- Zn2Ge2SbP3 (C2): GGA-PBEsol (remark: doubtful) static dielectric constant κ 16.6